formula	symmetry	case	functional	remark	result
NbHfSeSTe2	No. 1	-	HSE06+D3(BJ)	doubtful: the average over energy may be far from the value at the Fermi level itself, and can even change the other way	electronic DOS in a window of about ±0.4 eV centered on the Fermi energy 0.393 states/eV per atom
Hf5S2Se6Te2	P3m1	-	HSE12s	-	electronic DOS in a window of about ±0.4 eV centered on the Fermi energy 0.130 states/eV per atom
Ti4Cu4Al23Ga	Fmmm	-	HISS	-	electronic DOS in a window of about ±0.4 eV centered on the Fermi energy 0.232 states/eV per atom
TaTi3C2	No. 166	-	SOGGA	-	electronic DOS in a window of about ±0.4 eV centered on the Fermi energy 0.670 states/eV per atom
1T-PtSe2	-	-	DFT-LDA	-	electronic DOS in a window of about ±0.4 eV centered on the Fermi energy 0.264 states/eV per atom
Al4Pd4Ca3	No. 121	-	r2SCAN meta-GGA	-	electronic DOS in a window of about ±0.4 eV centered on the Fermi energy 0.457 states/eV per atom
IrV3Zr2	No. 194	neutral Zr vacancy, 36 atoms per supercell	DFT (PBEsol)	-	electronic DOS in a window of about ±0.4 eV centered on the Fermi energy 1.178 states/eV per atom
CaTcF6	Fm-3m	-	mBEEF	doubtful: the average over energy may be far from the value at the Fermi level itself, and can even change the other way	electronic DOS in a window of about ±0.4 eV centered on the Fermi energy 1.035 states/eV per atom
PdTe	R-3m	-	r2SCAN meta-GGA	-	electronic DOS in a window of about ±0.4 eV centered on the Fermi energy 0.491 states/eV per atom
Ni2CuTeO6	No. 146	Al incorporated on the Cu sublattice, site fraction 1/4	SOGGA11	-	electronic DOS in a window of about ±0.4 eV centered on the Fermi energy 0.495 states/eV per atom; spin polarization around the Fermi energy -5.73 %; net magnetic moment of the simulation cell (spin only) 0.132 μB; highest spin moment of any atom 1.473 μB
Pt2MnTa	No. 123	-	r2SCAN+rVV10	-	electronic DOS in a window of about ±0.4 eV centered on the Fermi energy 0.375 states/eV per atom; spin polarization around the Fermi energy -40.56 %; highest spin moment of any atom 3.089 μB
IrPt2PdSi4	Pm	Ge substituting for Si (site 4 of 4), 6.25% Ge	DFT (PBEsol)	-	electronic DOS in a window of about ±0.4 eV centered on the Fermi energy 0.233 states/eV per atom
AuPt3Sr2Si4	No. 115	-	N12	-	electronic DOS in a window of about ±0.4 eV centered on the Fermi energy 0.420 states/eV per atom
Mg2CuPt11Ga2	Cm	close pair	DFT (PBEsol)	-	electronic DOS in a window of about ±0.4 eV centered on the Fermi energy 0.637 states/eV per atom; defect pairing energy (negative when pairing is favourable) -0.187 eV
D019 WCo3	P63/mmc	Ti substituting for Co, 1 in 18	DFT (PBEsol)	-	electronic DOS in a window of about ±0.4 eV centered on the Fermi energy 0.937 states/eV per atom; net magnetic moment of the simulation cell (spin only) 0.001 μB; highest spin moment of any atom 0.000 μB
MoV	No. 221	-	DFT (PBEsol)	-	electronic DOS in a window of about ±0.4 eV centered on the Fermi energy 0.803 states/eV per atom
Y2C	No. 227	-	r2SCAN+SOC	-	electronic DOS in a window of about ±0.4 eV centered on the Fermi energy 0.775 states/eV per atom
Pd6AuIn8	R-3	neutral Pd vacancy, 30-atom cell	r2SCAN+SOC	-	electronic DOS in a window of about ±0.4 eV centered on the Fermi energy 0.364 states/eV per atom
InCuGa2O4	C2/m	neutral Ga-on-Cu antisite, 32-atom cell	r2SCAN meta-GGA	-	electronic DOS in a window of about ±0.4 eV centered on the Fermi energy 0.143 states/eV per atom
Zr4N3	No. 12	neutral N vacancy (site 2 of 2), 42 atoms per supercell	SOGGA11	-	electronic DOS in a window of about ±0.4 eV centered on the Fermi energy 0.421 states/eV per atom
InIr2Sr2Si	No. 99	neutral Sr vacancy (9-fold site), 24 atoms per supercell	rev-vdW-DF2	-	electronic DOS in a window of about ±0.4 eV centered on the Fermi energy 0.403 states/eV per atom
luzonite Cu3AsS4	-	Pt incorporated on the As sublattice, site fraction 1/4	r2SCAN+rVV10	-	electronic DOS in a window of about ±0.4 eV centered on the Fermi energy 0.277 states/eV per atom
C14 Fe2Hf	-	Ti incorporated on the Hf sublattice, site fraction 1/12	r2SCAN meta-GGA	doubtful	electronic DOS in a window of about ±0.4 eV centered on the Fermi energy 0.526 states/eV per atom; spin polarization around the Fermi energy -3.94 %; net magnetic moment of the simulation cell (spin only) 41.56 μB; highest spin moment of any atom 2.324 μB
Hf3TiSe4Te4	P3m1	Ta substituting for Hf (next to 3 Se and 3 Te), 1 in 9	rMS-RPBEl	-	electronic DOS in a window of about ±0.4 eV centered on the Fermi energy 0.370 states/eV per atom
Sc4Ge2N	No. 139	C incorporated on the N sublattice, site fraction 1/5	DFT (PBEsol)	-	electronic DOS in a window of about ±0.4 eV centered on the Fermi energy 0.600 states/eV per atom
NbScAs	No. 129	Hf incorporated on the Sc sublattice, site fraction 1/8	r2SCAN+rVV10	-	electronic DOS in a window of about ±0.4 eV centered on the Fermi energy 0.510 states/eV per atom
NbPd14Au	P4/mmm	neutral Au-on-Pd antisite (site 2 of 5), 32-atom cell	r2SCAN+SOC	-	electronic DOS in a window of about ±0.4 eV centered on the Fermi energy 0.981 states/eV per atom
Sr2Rh3PdGe4	P-4m2	neutral Rh-on-Ge antisite (site 3 of 3), 30-atom cell	HSE06 hybrid DFT	-	electronic DOS in a window of about ±0.4 eV centered on the Fermi energy 0.457 states/eV per atom
Sn3PtSr3	No. 2	Ge incorporated on the Sn sublattice (next to 1 Pt and 1 Sn), site fraction 1/12	HSE06 hybrid DFT	-	electronic DOS in a window of about ±0.4 eV centered on the Fermi energy 0.342 states/eV per atom
rhombohedral V2O3	-	P incorporated on the O sublattice, site fraction 1/24	DFT (PBEsol)	-	electronic DOS in a window of about ±0.4 eV centered on the Fermi energy 0.579 states/eV per atom; spin polarization around the Fermi energy 26.28 %; net magnetic moment of the simulation cell (spin only) 16.36 μB; highest spin moment of any atom 0.990 μB
Mo10W4NbTa	No. 123	-	DFT (PBEsol)	-	electronic DOS in a window of about ±0.4 eV centered on the Fermi energy 0.490 states/eV per atom; Hill shear modulus 137.9 GPa; Young's modulus (Voigt–Reuss–Hill average) 356.2 GPa; highest phonon frequency at q = 0 for the cell used in the calculation 281.3 cm^-1; mixing energy relative to NbW2Mo5 and TaW2Mo5 in the I4/mmm structure -0.221 meV per atom; Poisson's ratio (Hill) 0.291
Pd9TaMg2	No. 123	-	r2SCAN+SOC	-	electronic DOS in a window of about ±0.4 eV centered on the Fermi energy 0.657 states/eV per atom